DFT results

1. ordered Ba0.5Ca0.5Sb2 (space group Pm): r²SCAN+rVV10 DOS at EF with SOC 0.05 per eV per atom
2. IrSnAs (space group P21/c): r2SCAN meta-GGA DOS at EF with SOC 0.41 per eV per atom
3. LaIrInGa4 (space group P4/mmm): r2SCAN meta-GGA DOS at EF with SOC 0.29 per eV per atom
4. Ca12Pd6Bi (space group Im-3): r2SCAN meta-GGA DOS at EF with SOC 0.52 per eV per atom
5. Mg2Au8Ga (space group Immm): r2SCAN meta-GGA DOS at EF with SOC 0.26 per eV per atom
6. SrCa3Au2 (space group C2/m): r2SCAN meta-GGA DOS at EF with SOC 0.66 per eV per atom
7. K2PuZrTe4 (space group P2/m): r²SCAN+rVV10 DOS at EF with SOC 0.52 per eV per atom
8. KIr2As2 (space group I4/mmm): r2SCAN meta-GGA DOS at EF with SOC 0.26 per eV per atom
9. CuAu12Zn3 (space group P4/mmm): r2SCAN meta-GGA DOS at EF with SOC 0.33 per eV per atom
10. Mg2Zr2CuAgAu2 (space group P-4m2): r2SCAN meta-GGA DOS at EF with SOC 0.43 per eV per atom
11. ordered Hf0.5Zr0.5As (space group P-3m1): r2SCAN meta-GGA DOS at EF with SOC 0.30 per eV per atom
12. Ti6NbBi (space group Amm2): r2SCAN meta-GGA DOS at EF with SOC 0.97 per eV per atom
13. Ca2Ir2ZnIn3 (space group Cm): r2SCAN meta-GGA DOS at EF with SOC 0.47 per eV per atom
14. Mg5InSn6 (space group Immm): r2SCAN meta-GGA DOS at EF with SOC 0.36 per eV per atom
15. Lu2SnCl2 (space group P-3m1): r²SCAN+rVV10 DOS at EF with SOC 0.16 per eV per atom
16. Sc4CoNi2Au (space group R-3m): r2SCAN meta-GGA DOS at EF with SOC 0.53 per eV per atom